Computed values

Crystal & Case & Theory & Remark & Shortest Br-Ta bond length between adsorbate and surface [Å] \\
\hline
HBr on a distorted clean cubic TaN(100) surface & coverage 0.65 per nm², reacted: split into Br (on Ta) and H (on Ta), 1 Br-H bond opened & rev-vdW-DF2 & the thin slab distorts; the surface is metastable, as it has a lower form & 2.57 \\